Formula	Space group	System	Theory	Result
FMgPPb	P4/nmm	-	r2SCAN+rVV10	density 6.000 g/cm3; mean nearest-neighbor separation 2.549 angstrom; lattice parameter a 4.169 angstrom; cell parameter along the c axis 8.965 angstrom; average distance from the Pb site to its 4 nearest neighbors 2.532 angstrom
L12 Ni3Sn	Pm-3m	+1.2% uniaxial strain along [001]	DFT-r2SCAN	density 9.695 g/cm3; mean nearest-neighbor separation 2.600 angstrom; d_min(Sn–first shell) 2.600 angstrom; longest Sn bond length in the first coordination shell 2.621 angstrom; mean lateral strain ε_lat -0.409 %
NaHgBr3	Pm-3m	-	DFT-r2SCAN	density 4.521 g/cm3; mean nearest-neighbor separation 3.000 angstrom; lattice parameter a 5.542 angstrom; average distance from the Na site to its 12 nearest neighbors 3.918 angstrom
AsGa₅InP₅	P3m1	-	DFT-r2SCAN	density 4.463 g/cm3; mean nearest-neighbor separation 2.386 angstrom; lattice parameter a 3.923 angstrom; cell parameter along the c axis 19.35 angstrom; average distance from the P site to its 4 nearest neighbors 2.391 angstrom